Calculated properties

Crystal; Symmetry; System; Functional; Remark; log₁₀ cv for 50% B trapping at 100 °C (cv in vacancies per host atom); log₁₀ cv for 50% B trapping at 400 °C (cv in vacancies per host atom); log₁₀ cv for 50% B trapping at 800 °C (cv in vacancies per host atom)
trigonal divanadium nitride; P-31m; boron trapped by the vanadium vacancy; r²SCAN+rVV10 on rescaled r²SCAN geometries; "not checked against measurements; the lowest interstitial has a host atom off its site, which may take a high barrier to reach; in the undisturbed crystal it would dissolve less, bind to vacancies more strongly and perhaps move faster"; -5.7; -3.6; -2.6
tetragonal intermetallic Ru2Al3; I4/mmm; boron trapped by the aluminum vacancy, lowest-energy Al site; RPBE on rescaled r²SCAN geometries; not checked against measurements; -36.8; -20.7; -13.3